Computed values

F-bearing amorphous SiO<sub>2</sub>, rearranged, one impact of a neutral 25 eV Kr atom, normal incidence, impact parameters 0.56 Å to F (1.4 Å deep) and 0.92 Å to Si (2.3 Å deep), slab at 0 K, depth measured from the topmost host atom, positive inward by r²SCAN molecular dynamics (remark: the total energy wasn't well conserved; one trajectory, not a mean; a learned potential made the glass) → gain in potential energy (at 78.2 fs) 13.51 eV, gain in potential energy (at 144.3 fs) 14.93 eV, gain in potential energy (at 257.7 fs) 10.69 eV, gain in potential energy (at 350.1 fs) 9.30 eV, gain in potential energy (at 410.1 fs) 7.94 eV, gain in potential energy (at 452.1 fs) 7.29 eV
hydroxylated m-HfO<sub>2</sub> ((-111)) with surface densities of 2.3 terminal OH, 2.3 bridging OH and 2.3 H<sub>2</sub>O per nm², reaction O-H* + Zr(NMe2)4 → O-Zr(NMe2)3* + HNMe2 (first ligand exchange), 1.31 nm² surface cell by r²SCAN+rVV10 (remark: other bonds change too) → length of the new Zr-O bond in the product 2.10 Å